{"compound": "La₇MnCl₁₂", "space_group": "R-3", "method": "r2SCAN+rVV10", "separation of the two highest valence bands in the VBM spin channel [eV]": 0.14}
{"compound": "Zn₂(O₂)(SeO₄)₂", "space_group": "P2₁/c", "method": "r²SCAN", "separation of the two highest valence bands in the VBM spin channel [eV]": 0.00, "energy separation between the spin-up and spin-down valence-band maxima [eV]": 0.41}
{"compound": "inverse spinel CuGa₂O₄", "space_group": "P4₁22", "method": "r²SCAN", "separation of the two highest valence bands in the VBM spin channel [eV]": 0.00}
{"compound": "KLaPuCl₆", "space_group": "P-31c", "method": "r2SCAN+rVV10", "separation of the two highest valence bands in the VBM spin channel [eV]": 0.00}
{"compound": "Rb₄ScPu₃Se₈", "space_group": "R-3m", "method": "r2SCAN+rVV10", "separation of the two highest valence bands in the VBM spin channel [eV]": 0.00, "energy separation between the spin-up and spin-down valence-band maxima [eV]": 1.25}
{"compound": "AgCu₂SiF₈", "space_group": "P-1", "method": "r²SCAN", "separation of the two highest valence bands in the VBM spin channel [eV]": 0.95, "energy separation between the spin-up and spin-down valence-band maxima [eV]": 1.24}
{"compound": "Gd₅As₂O₁₀I", "space_group": "C2/m", "method": "r²SCAN", "separation of the two highest valence bands in the VBM spin channel [eV]": 0.00}
{"compound": "MgMnP₂O₇", "space_group": "P-1", "method": "r2SCAN+U", "separation of the two highest valence bands in the VBM spin channel [eV]": 0.07}